DFT results

At the r2SCAN+D3(BJ)-ATM level, Nb3Mo5 (space group P4/mmm) (at the lattice parameters of Ta5Nb3) shows a calculated Eg of 0.0 eV.
According to PET-MAD-S 1.6 (machine-learned potential), CuSrAsF (space group P4/nmm) has an atomic volume of 18 A^3/atom.